Computed values

According to PBE, the (11-20) face of BAlSb2 in R3m (film thickness 4.0 Å) has a mean NN distance of 2.320 Å, a distance between the top and bottom atomic planes of the slab of 2.967 Å and a shortest interatomic distance of 2.194 Å.

At the PBEsol level, the (001) surface of Au2Cu3 in C2/m (5.6 Å film) shows a mean NN distance of 2.503 Å, a distance between the top and bottom atomic planes of the slab of 3.942 Å and a shortest interatomic distance of 2.476 Å.

According to PBEsol, the (001) face of GaAl2 in C2/c (film thickness 11.5 Å) has a mean NN distance of 2.850 Å, a distance between the top and bottom atomic planes of the slab of 9.666 Å and a shortest interatomic distance of 2.834 Å.

According to PBE+D3(BJ), an isolated sheet of MnBi2Se2Te2 in R-3m (number of layers: 1) has a mean NN distance of 2.895 Å, a distance between the outermost atomic planes of 10.33 Å and a lattice parameter along the a axis of 4.135 Å.

At the PBE level, the (100) face of Ni2InBi in Pmn21 (film thickness 4.1 Å) shows a mean NN distance of 2.542 Å, a distance between the top and bottom atomic planes of the slab of 3.651 Å and a shortest interatomic distance of 2.500 Å.

At the PBE level, the (100) face of Pd2GeSi in Pmn21 (film thickness 5.2 Å) shows a mean NN distance of 2.436 Å, a distance between the top and bottom atomic planes of the slab of 3.342 Å and a shortest interatomic distance of 2.391 Å.

At the PBEsol level, the (001) face of argentic oxide in I41/a (film thickness 4.6 Å) shows a mean NN distance of 2.031 Å, a distance between the top and bottom atomic planes of the slab of 2.363 Å and a shortest interatomic distance of 2.031 Å.

According to PBE, the (10-10) face of hexagonal cadmium(II) telluride (film thickness 8.1 Å) has a mean NN distance of 2.792 Å, a distance between the top and bottom atomic planes of the slab of 5.954 Å and a shortest interatomic distance of 2.745 Å.

At the PBEsol level, the (101) face of dinickel boride in I4/mcm (film thickness 6.4 Å) shows a mean NN distance of 2.019 Å, a distance between the top and bottom atomic planes of the slab of 5.166 Å and a shortest interatomic distance of 1.973 Å.

According to PBEsol, the (001) face of clinopyroxene magnesium metagermanate (film thickness 7.6 Å) has a mean NN distance of 1.802 Å, a distance between the top and bottom atomic planes of the slab of 6.454 Å and a shortest interatomic distance of 1.709 Å.

According to PBEsol, the (010) surface of InGaAlN3 in Cm (4.9 Å film) has a mean NN distance of 1.881 Å, a distance between the top and bottom atomic planes of the slab of 3.424 Å and a shortest interatomic distance of 1.794 Å.

According to PBEsol, the (100) face of GaAl2AsSb2 in Imm2 (film thickness 8.5 Å) has a mean NN distance of 2.519 Å, a distance between the top and bottom atomic planes of the slab of 7.065 Å and a shortest interatomic distance of 2.433 Å.

At the LDA level, the (11-20) face of TaNbC2 in P-6m2 (film thickness 9.2 Å) shows a mean NN distance of 2.069 Å, a distance between the top and bottom atomic planes of the slab of 7.843 Å and a shortest interatomic distance of 2.005 Å.

According to PBE+D3(BJ), a sheet of SnPtS2Se2 in C2/m (1 layer) has a mean NN distance of 2.473 Å, a distance between the outermost atomic planes of 2.904 Å, a lattice parameter along the a axis of 3.686 Å and a lattice parameter b of 6.371 Å.

At the PBE level, the (110) face of BaMg2N2 in P2/m (film thickness 10.7 Å) shows a mean NN distance of 2.180 Å, a distance between the top and bottom atomic planes of the slab of 9.415 Å and a shortest interatomic distance of 2.013 Å.

At the r2SCAN level, the (110) face of CdHgTe2 in Pmc21 (film thickness 11.9 Å) shows a mean NN distance of 2.792 Å, a distance between the top and bottom atomic planes of the slab of 9.911 Å and a shortest interatomic distance of 2.718 Å.

According to PBE, the (11-20) face of InGaS3 in R3c (film thickness 12.9 Å) has a mean NN distance of 2.328 Å, a distance between the top and bottom atomic planes of the slab of 13.15 Å and a shortest interatomic distance of 2.225 Å.

According to PBEsol, the (100) face of TiNbO4 in Cmmm (film thickness 9.9 Å) has a mean NN distance of 1.918 Å, a distance between the top and bottom atomic planes of the slab of 9.118 Å and a shortest interatomic distance of 1.817 Å.

At the PBEsol level, the (100) face of GaAl4As5 in Imm2 (film thickness 4.0 Å) shows a mean NN distance of 2.402 Å, a distance between the top and bottom atomic planes of the slab of 2.499 Å and a shortest interatomic distance of 2.400 Å.

According to PBEsol, the (001) surface of Co in Fm-3m (3.5 Å film) has a mean NN distance of 2.347 Å, a distance between the top and bottom atomic planes of the slab of 1.577 Å and a shortest interatomic distance of 2.347 Å.

According to PBEsol, the (100) face of LaMnAs in P4/nmm (film thickness 10.0 Å) has a mean NN distance of 2.531 Å, a distance between the top and bottom atomic planes of the slab of 8.427 Å and a shortest interatomic distance of 2.333 Å.

According to r²SCAN+D3(BJ), an isolated sheet of ZrSn2PtSe8 in P2/m (2L) has a mean NN distance of 2.581 Å, a distance between the outermost atomic planes of 9.386 Å and a mean layer spacing of 6.218 Å.

According to PBE, the (100) surface of Mg2Ti3O8 in C2/m (4.9 Å film) has a mean NN distance of 1.912 Å, a distance between the top and bottom atomic planes of the slab of 3.234 Å and a shortest interatomic distance of 1.893 Å.

According to PBEsol, the (110) face of B2 ruthenium monosilicide (film thickness 6.2 Å) has a mean NN distance of 2.484 Å, a distance between the top and bottom atomic planes of the slab of 4.157 Å and a shortest interatomic distance of 2.446 Å.

At the PBE level, the (001) surface of CoGa2 in P4/mmm (5.7 Å film) shows a mean NN distance of 2.525 Å, a distance between the top and bottom atomic planes of the slab of 3.169 Å and a shortest interatomic distance of 2.525 Å.

At the PBEsol level, the (0001) surface of CrSn2 in P6222 (5.0 Å film) shows a mean NN distance of 2.809 Å, a distance between the top and bottom atomic planes of the slab of 2.769 Å and a shortest interatomic distance of 2.809 Å.

At the PBE level, the (110) surface of LiSn in P2/m (8.1 Å film) shows a mean NN distance of 2.976 Å, a distance between the top and bottom atomic planes of the slab of 6.736 Å and a shortest interatomic distance of 2.925 Å.

At the PBE level, the (11-20) face of In3NAsSb in P3m1 (film thickness 8.3 Å) shows a mean NN distance of 2.447 Å, a distance between the top and bottom atomic planes of the slab of 7.669 Å and a shortest interatomic distance of 2.114 Å.

According to PBE, the (100) surface of epsilon-Ti2N in P42/mnm (9.9 Å film) has a mean NN distance of 2.053 Å, a distance between the top and bottom atomic planes of the slab of 8.877 Å and a shortest interatomic distance of 1.977 Å.

At the PBE+D3(BJ) level, an isolated sheet of Pt3Se4S2 in R3 (2L) shows a mean NN distance of 2.459 Å, a distance between the outermost atomic planes of 7.605 Å and a mean layer spacing of 4.930 Å.

At the PBE+D3(BJ) level, an isolated sheet of ZrSnS4 in P2/m (3L) shows a mean NN distance of 2.554 Å, a distance between the outermost atomic planes of 14.51 Å and a mean layer spacing of 5.780 Å.

According to PBE, the (010) face of AlBN2 in Cm (film thickness 6.8 Å) has a mean NN distance of 1.569 Å, a distance between the top and bottom atomic planes of the slab of 5.669 Å and a shortest interatomic distance of 1.444 Å.